DFT results

H interstitial defect in the vicinity of the orthorhombic HfO2(100)/a-SiO2 interface, 1.9 Å from interface 1 in a-SiO2, bonded to 1 O for q = +1 and to 1 Si for q = -1 by r2SCAN (remark: one site in one model; the H stays a proton, with its electrons on the stack's own atoms; its depth differs with its charge; the same calculation in HSE06 missed its lab check) => effective correlation energy U (charge 0) -3.26 eV
interstitial H near the SiO2/Al0.25Ga0.75N interfaces on both polar faces, 3.6 Å into amorphous SiO2 from interface 1 (metal-polar Al0.25Ga0.75N(0001)/SiO2), bonded to 1 O at charge +1 and to 1 Si at charge -1 by HISS (remark: one site in one model; the defect moves or rebonds away from this site; not converged with the cell's size; its depth differs with its charge; the same calculation in HSE06 missed its lab check) => effective correlation energy U (charge 0) -2.93 eV
In_Hf defect near the interface between amorphous HfO2 and the amorphous In3GaZn2O8 beneath it, 0.0 Å from interface 1 in a-In3GaZn2O8, coordinated by 6 O by TASK (remark: one site in one model; involves a charge at which the stack's own anions bond to each other; the same calculation in HSE06 missed its lab check) => effective correlation energy U (charge 0) -0.62 eV
V_O near the Al2O3/In0.5Ga0.5As(001) interface (As-terminated In0.5Ga0.5As), 1.8 Å into amorphous Al2O3 from interface 1, the upper As-terminated In0.5Ga0.5As(001) face against Al2O3, site bonded to 4 Al by TASK (remark: one site in one model; the same calculation in HSE06 missed its lab check) => effective correlation energy U (charge -1) -0.09 eV
H_i in the interfacial region of SiO2 on Si(111), 0.8 Å from interface 2 in a-SiO2, bonded to 1 O for q = +1 and to 1 Si for q = -1 by HISS (remark: one site in one model; its rebonding leaves an atom further out short of a bond; the same calculation in HSE06 missed its lab check) => effective correlation energy U (charge 0) 0.14 eV
interstitial hydrogen close to the interface between Al2SiO5 and GaN(0001), 2.4 Å into the GaN from interface 2, the N face, (000-1), of GaN against Al2SiO5, bonded to 1 Ga + 1 N at charge +1, bonded to 2 Ga at charge -1 by HSE06 (remark: one site in one model; this method missed its lab check) => effective correlation energy U (charge 0) -2.74 eV
H interstitial defect in the vicinity of the orthorhombic Hf0.5Zr0.5O2(100)/a-Al2O3 interface, 1.4 Å into the orthorhombic Hf0.5Zr0.5O2 from interface 1, bonded to 1 O + 1 Zr at charge +1, bonded to 2 Hf + 1 Zr at charge -2 by TASK (remark: one site in one model; the H stays a proton, with its electrons on the stack's own atoms; the same calculation in HSE06 missed its lab check) => effective correlation energy U (charge 0) -3.24 eV, effective correlation energy U (charge -1) 4.02 eV
Ga vacancy near the interface of Si3N4 on the polar faces of Al0.25Ga0.75N, depth 3.9 Å in Al0.25Ga0.75N, interface 2 = N-polar (000-1) Al0.25Ga0.75N meeting Si3N4, 4 N nearest neighbours by r2SCAN (remark: one site in one model; a nearby site is lower; a lower state of another sort isn't counted; the defect moves or rebonds away from this site; not converged with the cell's size; the same calculation in HSE06 missed its lab check) => effective correlation energy U (charge -2) 0.64 eV
interstitial O near the interfaces of HfO2 on an interfacial SiO2 layer on Si(001), 0.9 Å into the amorphous HfO2 from interface 2, the first interface of SiO2 with HfO2, bonded to 1 Hf + 1 O + 1 Si at charge 0, bonded to 1 Hf + 2 Si at charge -2 by r2SCAN (remark: one site in one model; includes a wider rearrangement of the stack; the defect moves or rebonds away from this site; not converged with the cell's size; its depth differs with its charge; the same calculation in HSE06 missed its lab check) => effective correlation energy U (charge -1) -1.08 eV
extra O atom at an interstitial site near the amorphous HfO2/amorphous In2O3 interface, at a depth of 6.8 Å in amorphous In2O3 from interface 1, bonded to 1 In + 2 O for q = +2 and to 4 In for q = -2 by HSE06 (remark: one site in one model; the defect moves or rebonds away from this site; its depth differs with its charge; this method missed its lab check) => effective correlation energy U (charge +1) -0.72 eV
extra O atom at an interstitial site near the amorphous HfO2/amorphous Al2O3 interface, at a depth of 4.4 Å in amorphous HfO2 from interface 2, bonded to 1 Hf + 2 O for q = +2 and to 3 Hf for q = -2 by TASK (remark: one site in one model; the same calculation in HSE06 missed its lab check) => effective correlation energy U (charge +1) 0.92 eV
an N vacancy near the interface of SiO2 on Si3N4 (model 2), 2.2 Å into the amorphous Si3N4 from interface 2, at a site bonded to 3 Si by TASK (remark: one site in one model; not converged with the cell's size; the same calculation in HSE06 missed its lab check) => effective correlation energy U (charge +2) -2.19 eV, effective correlation energy U (charge +1) 2.84 eV
N_O defect near the interface between amorphous Al2O3 and the amorphous InGa3Zn2O8 beneath it, site in the amorphous Al2O3 film, 1.8 Å off interface 1, bonds to 2 aluminum and 1 gallium by HSE06 (remark: one site in one model; this method missed its lab check) => effective correlation energy U (charge 0) 0.54 eV
N on O's site near the interface of amorphous Al2O3 on amorphous InGaZn4O7, 1.0 Å into the amorphous InGaZn4O7 from interface 1, at a site bonded to 1 Al + 2 Ga + 1 Zn by HSE06 (remark: one site in one model; includes a wider rearrangement of the stack; this method missed its lab check) => effective correlation energy U (charge +2) 0.60 eV, effective correlation energy U (charge +1) -0.31 eV, effective correlation energy U (charge 0) 0.02 eV
O interstitial in amorphous InGaZnO4 (cooling rate 3 K/ps), at a site where it rests at charge 0 as a peroxide ion, with O bonded to Zn at 2.08 Å, Ga at 2.20 Å, Zn at 2.21 Å, and O bonded to Ga at 1.93 Å, In at 2.20 Å by HSE06 (remark: a learned potential made the glass; not checked against measurements, and a related check on crystals missed; a single hole may be bound too weakly; one site in one model; includes a lasting rearrangement of the glass) => effective correlation energy U -0.65 eV
substitutional C on the Si site near the Al2O3/4H-SiC(0001) interface, SiC side of interface 2 between C-face 4H-SiC(000-1) and Al2O3, depth 0.6 Å, site with bonds to 4 C by HISS (remark: one site in one model; includes a wider rearrangement of the stack; the same calculation in HSE06 missed its lab check) => effective correlation energy U (charge +1) 0.30 eV, effective correlation energy U (charge 0) -0.21 eV
interstitial H near the interface of Si2N2O on Si(001), 5.6 Å into the Si from interface 1, bonded to 2 Si at charge +1, bonded to 1 Si at charge -1 by HSE06 (remark: one site in one model; its depth differs with its charge; this method missed its lab check) => effective correlation energy U (charge 0) -0.28 eV
V_As near the Al2O3/GaAs(001) interface (Ga-terminated GaAs), GaAs side of interface 1 (upper cation-terminated (001) face, against Al2O3), 4.7 Å deep, coordinated by 4 Ga by TASK (remark: one site in one model; the same calculation in HSE06 missed its lab check) => effective correlation energy U (charge +1) 1.22 eV, effective correlation energy U (charge 0) 0.09 eV
near-interfacial V_O center in the SiO2 (amorphous)/β-Ga2O3(010) stack, 3.7 Å into β-Ga2O3 from interface 1, site bonded to 3 Ga by HSE06 (remark: one site in one model; this method missed its lab check) => effective correlation energy U (charge +1) -0.52 eV
N at the O site near the SiO2-on-GaN polar-face interfaces, SiO2/GaN interface #2 (N-polar, (000-1)), 6.0 Å on the amorphous SiO2 side, bonded to 2 Si by HSE06 (remark: one site in one model; a lower electronic state wasn't relaxed; includes a wider rearrangement of the stack; not converged with the cell's size; this method missed its lab check) => effective correlation energy U (charge +2) 1.40 eV
interstitial O2 molecule in amorphous In-Ga-Zn oxide (In:Ga:Zn = 2:1:2), averaged over void-adjacent sites by HSE06 (relaxed in HSE06) (remark: a learned potential made the glass; not checked against measurements, and a related check on crystals missed) => effective correlation energy U 0.12 eV
Ga vacancy point defect near the junction of GaN(0001) and Al0.5Ga0.5N lattice-coherent with it in the plane, 1.0 Å deep in GaN from interface 1, the Ga-polar (0001) face of GaN in contact with Al0.5Ga0.5N, 4-fold N coordinated by HISS (remark: one site in one model; a broken-symmetry spin state; the same calculation in HSE06 missed its lab check) => effective correlation energy U (charge 0) 0.53 eV
O monovacancy near the interface of ZnO(11-20) capped with amorphous Al2O3, 2.4 Å into the ZnO from interface 2, site bonded to 4 Zn by HISS (remark: one site in one model; not converged with the cell's size; the same calculation in HSE06 missed its lab check) => effective correlation energy U (charge +1) -0.36 eV
germanium vacancy (V_Ge) near the interface of SiO2 with (001)-oriented Si0.75Ge0.25 biaxially strained to match silicon, Si0.75Ge0.25 side of interface 1, d = 2.1 Å, NN = 1 Ge + 3 Si by HISS (remark: one site in one model; the defect moves or rebonds away from this site; includes a wider rearrangement of the stack; its rebonding leaves an atom further out short of a bond; not converged with the cell's size; the same calculation in HSE06 missed its lab check) => effective correlation energy U (charge +1) 0.39 eV